Simulation summary

According to r²SCAN with semicore states, an O atom (bonded to 2 In and 1 Zn at 1.92 to 2.13 Å) in amorphous InGaZnO4 with a low mass density of 5.24 g cm⁻³ (defect-free, quenched sample 4) (remark: such values missed their lab check; a learned potential made the glass) has a ¹⁷O NMR quadrupolar coupling parameter C_Q of 6.17 MHz.